Calculated properties

Crystal, Case, Functional, Remark, Result
clean TiN(100) with adsorbed MoOCl4, "non-dissociative adsorption, θ = 0.86 nm⁻²", vdW-DF2, "partly dissociated, with a bond stretched by over 18%", shortest bond from adsorbate O to surface Ti 1.78 Å
HCOOH adsorbed on bare C54-TiSi2(001), "coverage 0.64 per nm², intact", r2SCAN+rVV10, "the thin slab distorts; the surface is metastable, as it has a lower form", shortest bond from adsorbate O to surface Ti 2.17 Å; shortest bond from adsorbate C to surface Si 1.96 Å; shortest bond from adsorbate O to surface Si 1.84 Å; largest change in C-O bond length on adsorption 0.216 Å; largest change in C-H bond length on adsorption -0.003 Å; largest change in O-H bond length on adsorption -0.002 Å